Simulation summary

Formula	Space group	Functional	Shortest Ag–In bond length [Å]	Shortest La–In bond length [Å]
hexagonal LaAgIn	P-6m2, #187	r2SCAN meta-GGA	2.85	3.42